Calculated properties

Compound, Symmetry, Functional, Result
Mg3Sn7, C2/m, r2SCAN meta-GGA, bulk modulus 50 GPa
BiNiF5, C2/c, r2SCAN+U shifted to the HSE06 gap, "c-axis refractive index at 589 nm 1.65; n (E ∥ b, λ = 589 nm) 1.65; refractive index n at 589 nm for polarisation normal to (100) 1.69"
Sc4SiPTe2, P2/m, r2SCAN meta-GGA, shortest Sc–P distance 2.67 Å; shortest Sc–Si distance 2.68 Å; shortest Sc–Te distance 2.97 Å
Sr8Ga7, P2_13, r2SCAN meta-GGA, fractional change in magnetic moment per fractional change in volume -0.01; bulk modulus under hydrostatic loading 31.2 GPa
La3OsO7, Cmcm, r2SCAN shifted to the HSE06 gap, n_∞ 2.23; clamped-ion dielectric permittivity ε(∞) 4.97; n(589 nm) 2.37; birefringence in the long-wavelength limit 0.126; birefringence Δn at 589 nm 0.263; direct optical absorption onset E_onset at 1 μm⁻¹ 2.57 eV
InZr2(PO4)3, R-3c, r2SCAN meta-GGA, stiffness coefficient c11 173 GPa; stiffness coefficient c12 88.8 GPa; stiffness coefficient c13 105 GPa; stiffness coefficient c33 189 GPa; stiffness coefficient c44 72.2 GPa; stiffness coefficient c14 -13.1 GPa
Pt7Ag4, Cm, r2SCAN meta-GGA, resistivity–mean free path product along the worst axis 22.8 ×10⁻¹⁶ Ω m²
elpasolite (K2NaAlF6), -, r2SCAN meta-GGA, B/G 1.61; longitudinal wave velocity 5.71 km/s; transverse elastic wave velocity v_t 3.33 km/s; v_m 3.69 km/s; Debye temperature θ_D 465 K; minimum lattice thermal conductivity κ_min 1.2 W/m-K